Calculated properties

r2SCAN meta-GGA predicts that Cu_{Mn} in Sc₂MnS₄ in C2/m, No. 12 (1 out of 4) has a ΔE_sub of 2.41 eV.